Simulation summary

DFT-HSE06 gives a (111) film of WMo (about 7 Å thick, with Nb for the outermost W) a density of states within about 0.2 eV of the Fermi energy of 0.387 states/eV per atom.
DFT-PBEsol predicts that tetragonal Cu5Rh(110) surface in P4/mmm (film 11.0 angstroms in thickness) has a density of states within about 0.2 eV of the Fermi energy of 0.782 states/eV per atom.
optB86b-vdW gives cubic AgAuSb in F-43m a density of states within about 0.2 eV of the Fermi energy of 0.341 states/eV per atom and a mean magnitude of the group velocity on the Fermi surface of 9.505 10⁵ m/s.
DFT-PBEsol gives tetragonal Ba3LaMg4(110) surface in P4/mmm (film 14.6 angstroms in thickness) a density of states within about 0.2 eV of the Fermi energy of 1.145 states/eV per atom.
AM05 gives Ag4Zn5Al in P4/mmm a density of states within about 0.2 eV of the Fermi energy of 0.268 states/eV per atom.
DFT-PBEsol predicts that the (100) surface of AgAl in P4/nmm (4.3 Å film) (remark: doubtful) has a density of states within about 0.2 eV of the Fermi energy of 0.401 states/eV per atom.
DFT-PBEsol predicts that trigonal Co2Fe2NiPt in P-3m1 has a density of states within about 0.2 eV of the Fermi energy of 0.577 states/eV per atom, a spin polarisation near the Fermi level of -44.26 %, an isotropic shear modulus μ (Hill approximation) of 79.94 GPa, a polycrystalline Young's modulus (Hill) of 214.9 GPa, a single-crystal elastic constant C11 of 408.2 GPa and a single-crystal elastic constant C12 of 163.7 GPa.
DFT-PBEsol gives the (110) surface of Ti4RhPd in P4/mmm (8.6 Å film) a density of states within about 0.2 eV of the Fermi energy of 1.279 states/eV per atom.
DFT-PBEsol predicts that rock salt AsIn(110) surface in Fm-3m (film 12.0 angstroms in thickness) has a density of states within about 0.2 eV of the Fermi energy of 0.553 states/eV per atom.
DFT-HSE06 predicts that tetragonal CoCuSn4(101) surface in P4/mmm (film 3.6 angstroms in thickness) has a density of states within about 0.2 eV of the Fermi energy of 0.464 states/eV per atom, a spin polarisation near the Fermi level of 9.09 % and a maximum local spin moment of 2.033 μ_B.
rMS-RPBEl gives tetragonal HfMn2Ti3(101) surface in P4/mmm (film 8.6 angstroms in thickness) (remark: doubtful) a density of states within about 0.2 eV of the Fermi energy of 0.836 states/eV per atom, a spin polarisation near the Fermi level of -16.67 % and a maximum local spin moment of 3.937 μ_B.
DFT-r2SCAN gives tetragonal Ge2NbSi4W2(110) surface in I4mm (film 9.2 angstroms in thickness) a density of states within about 0.2 eV of the Fermi energy of 0.532 states/eV per atom.
r2SCAN+SOC predicts that orthorhombic La7Sr in Immm has a density of states within about 0.2 eV of the Fermi energy of 1.547 states/eV per atom.
vdW-DF-cx gives monoclinic C2N3Ti3Zr2(100) surface in C2/m (film 13.5 angstroms in thickness) a density of states within about 0.2 eV of the Fermi energy of 0.372 states/eV per atom.
N12 gives monoclinic Bi2In3Sr2(110) surface in C2/m (film 4.7 angstroms in thickness) (remark: doubtful) a density of states within about 0.2 eV of the Fermi energy of 0.443 states/eV per atom.
DFT-r2SCAN predicts that tetragonal Co4Ga5Mn in P4/mmm has a density of states within about 0.2 eV of the Fermi energy of 0.498 states/eV per atom, a spin polarisation near the Fermi level of 21.27 % and a maximum local spin moment of 3.286 μ_B.
DFT (LDA) gives hexagonal PPdSr(11-20) surface in P-6m2 (film 8.2 angstroms in thickness) a density of states within about 0.2 eV of the Fermi energy of 0.735 states/eV per atom.
DFT-HSE06 predicts that a slab model of the (110) surface of NbSbTi2 (slab thickness of about 10 Å, indexed in the ordered cell, Sb atoms nearest the surface replaced with P) has a density of states within about 0.2 eV of the Fermi energy of 0.607 states/eV per atom.
DFT-r2SCAN gives tetragonal Ga4HfV2(101) surface in I4/mmm (film 8.0 angstroms in thickness) a density of states within about 0.2 eV of the Fermi energy of 0.704 states/eV per atom.
DFT-r2SCAN predicts that the (10-10) surface of TiMoN2 in P-3m1 (9.8 Å film) has a density of states within about 0.2 eV of the Fermi energy of 0.414 states/eV per atom.
DFT-r2SCAN gives tetragonal BrClCuO2Sr2(100) surface in I4mm (film 3.9 angstroms in thickness) a density of states within about 0.2 eV of the Fermi energy of 0.213 states/eV per atom.
DFT-r2SCAN predicts that tetragonal Ir4ScY3 in P4/mmm (remark: doubtful) has a density of states within about 0.2 eV of the Fermi energy of 0.333 states/eV per atom.
PBEsol+D3(BJ) gives orthorhombic Ca2SrZn2(100) surface in Cmmm (film 6.6 angstroms in thickness) (remark: doubtful) a density of states within about 0.2 eV of the Fermi energy of 0.908 states/eV per atom.
DFT-r2SCAN gives tetragonal Ag5BiMg4 in P4/mmm a density of states within about 0.2 eV of the Fermi energy of 0.324 states/eV per atom.
DFT-PBEsol gives tetragonal Ge2LaMnNb in I-4m2 a density of states within about 0.2 eV of the Fermi energy of 0.683 states/eV per atom, a spin polarisation near the Fermi level of 26.82 %, an isotropic shear modulus μ (Hill approximation) of 44.86 GPa, a polycrystalline Young's modulus (Hill) of 116.7 GPa, a single-crystal elastic constant C11 of 129.7 GPa and a single-crystal elastic constant C12 of 94.59 GPa.
DFT (LDA) gives tetragonal AlCo2Cu2(101) surface in I4/mmm (film 8.2 angstroms in thickness) a density of states within about 0.2 eV of the Fermi energy of 1.093 states/eV per atom, a spin polarisation near the Fermi level of -57.30 % and a maximum local spin moment of 1.391 μ_B.
DFT-r2SCAN gives tetragonal Pd8Te in I4/mmm a density of states within about 0.2 eV of the Fermi energy of 0.980 states/eV per atom.
DFT-PBEsol predicts that orthorhombic CoCu4Pt2(010) surface in Immm (film 9.0 angstroms in thickness) has a density of states within about 0.2 eV of the Fermi energy of 0.922 states/eV per atom, a spin polarisation near the Fermi level of -57.10 % and a maximum local spin moment of 1.990 μ_B.
DFT-r2SCAN gives monoclinic Al6Ti(100) surface in C2/m (film 14.2 angstroms in thickness) a density of states within about 0.2 eV of the Fermi energy of 0.495 states/eV per atom.
rMS-RPBEl gives tetragonal BiLu2O2(101) surface in I4/mmm (film 10.9 angstroms in thickness) (remark: doubtful) a density of states within about 0.2 eV of the Fermi energy of 0.079 states/eV per atom.
TM gives tetragonal Pd3Ta2 in I4/mmm a density of states within about 0.2 eV of the Fermi energy of 0.671 states/eV per atom.
DFT-HSE06 predicts that tetragonal HfN5VZr3(110) surface in I4mm (film 6.7 angstroms in thickness) (remark: not the ground state) has a density of states within about 0.2 eV of the Fermi energy of 0.164 states/eV per atom, a spin polarisation near the Fermi level of -10.07 % and a maximum local spin moment of 1.903 μ_B.